According to r²SCAN, the osmium rhodium silicide Os₃RhSi₄ [Im-3m, No. 229] has an atomic volume of 12.7 Å³ per atom. According to r²SCAN, Hf2TlC [P63/mmc] has an electrical resistivity due to phonon scattering at 300 K in the direction of highest conductivity, calculated with r²SCAN of 8.75 micro-ohm cm, a maximum-to-minimum directional resistivity ratio from the r²SCAN functional of 6.28, an electrical resistivity due to phonon scattering at 77 K, calculated with Ziman's formula and the r2SCAN functional of 1.97 micro-ohm cm, a phonon-limited temperature coefficient of resistivity α (r2SCAN, 300 K) of 0.383 % per K, a Drude relaxation time at 300 K (r2SCAN) of 23.0 fs and a ħω_p (r²SCAN) of 4.18 eV.